crystal; case; theory; remark; result
a-InGaZnO₄ cooled at a rate of 270 × 10¹² K/s; "In atom (bonded to 6 O; 3.54 Å from the defect) at interstitial H (charge -1; as a hydroxyl; nearest metals Zn at 2.6 Å, In at 2.7 Å, In at 2.7 Å, In at 2.7 Å and In at 2.9 Å)"; HSE06 on r2SCAN geometries; "such values missed their lab check, which had only other elements; a learned potential made the glass; it may ionize in a larger cell; metals trap two of the electrons, and in HSE06 such forms are almost never as stable as charge +1"; C_Q (e²qQ/h) of ¹¹⁵In -102 MHz
amorphous In-Zn oxide (In:Zn = 2:1); In atom (bonded to 6 O at 2.11 to 2.34 Å), defect-free, quenched sample 1; LAK on r2SCAN geometries; "such values missed their lab check, which had only other elements; a learned potential made the glass"; C_Q (e²qQ/h) of ¹¹⁵In 191 MHz
a-In₂O₃; "In atom (bonded to 6 O; 3.67 Å from the defect) at interstitial H (charge -1; as H on metal; nearest metals In at 1.9 Å, In at 2.0 Å, In at 2.8 Å, In at 2.8 Å and In at 3.3 Å)"; HSE06 on r2SCAN geometries; "such values missed their lab check, which had only other elements; a learned potential made the glass; usually not the lowest form at this charge"; C_Q (e²qQ/h) of ¹¹⁵In -106 MHz
amorphous phase of In-Ga-Zn-O with 4:1:1 cation stoichiometry; "In atom (bonded to 4 O and 1 H; to 5 O without the defect; 2.16 Å from the defect) at an O vacancy holding two H (charge +2; as one H on metal and a hydroxyl; the missing O was bonded to 4 In; nearest metals In at 2.1 Å, In at 2.2 Å, In at 2.3 Å, In at 2.7 Å and In at 3.6 Å)"; r2SCAN meta-GGA; "such values missed their lab check, which had only other elements; a learned potential made the glass; includes a lasting rearrangement of the glass"; "C_Q (e²qQ/h) of ¹¹⁵In 258 MHz; η (EFG) 0.55"
amorphous In-Ga mixed oxide with a molar In-to-Ga ratio of 3:1; In atom (bonded to 5 O at 2.05 to 2.20 Å), defect-free, quenched sample 3; r2SCAN meta-GGA; "such values missed their lab check, which had only other elements; a learned potential made the glass"; "C_Q (e²qQ/h) of ¹¹⁵In -255 MHz; η (EFG) 0.13"
amorphous In-Ga mixed oxide with a molar In-to-Ga ratio of 1:2; "In atom (bonded to 5 O; 2.71 Å from the defect) at an O vacancy (charge +2; the missing O was bonded to 1 In and 2 Ga; nearest metals Ga at 1.8 Å, Ga at 2.2 Å, In at 2.7 Å, Ga at 3.5 Å and Ga at 3.5 Å)"; r2SCAN meta-GGA; "such values missed their lab check, which had only other elements; a learned potential made the glass; includes a lasting rearrangement of the glass"; "C_Q (e²qQ/h) of ¹¹⁵In 347 MHz; η (EFG) 0.39"
amorphous In-Ga oxide (In:Ga = 2:1); "In atom (bonded to 6 O; 2.64 Å from the defect) at interstitial H (charge -1; as a hydroxyl; nearest metals Ga at 2.3 Å, In at 2.6 Å, Ga at 2.7 Å, In at 3.0 Å and Ga at 3.5 Å)"; r2SCAN meta-GGA; "such values missed their lab check, which had only other elements; a learned potential made the glass; it may ionize in a larger cell; metals trap two of the electrons, and in HSE06 such forms are almost never as stable as charge +1; includes a lasting rearrangement of the glass"; "C_Q (e²qQ/h) of ¹¹⁵In 130 MHz; η (EFG) 0.79"
amorphous In-Zn mixed oxide with a molar In-to-Zn ratio of 1:1; "In atom (bonded to 6 O; 3.64 Å from the defect) at an O vacancy holding one H (charge +1; as H on metal; the missing O was bonded to 1 In and 3 Zn; nearest metals Zn at 1.9 Å, Zn at 2.0 Å, Zn at 2.1 Å, Zn at 2.7 Å and In at 3.0 Å)"; HSE06 on r2SCAN geometries; "such values missed their lab check, which had only other elements; a learned potential made the glass; includes a lasting rearrangement of the glass"; C_Q (e²qQ/h) of ¹¹⁵In -135 MHz
amorphous phase of In-Ga-Zn-O with 10:1:1 cation stoichiometry; "In atom (bonded to 5 O; 3.12 Å from the defect) at interstitial H (charge +1; as a hydroxyl; nearest metals In at 2.6 Å, In at 2.6 Å, Ga at 2.7 Å, In at 3.1 Å and Zn at 3.2 Å)"; LAK on r2SCAN geometries; "such values missed their lab check, which had only other elements; a learned potential made the glass"; C_Q (e²qQ/h) of ¹¹⁵In 114 MHz